Compound & Space group & Functional & Computed E$_{g}$ (with SOC) [eV] \\
\hline
Ni$_{5}$PtAl$_{2}$ & #55 & r2SCAN & 0.00 \\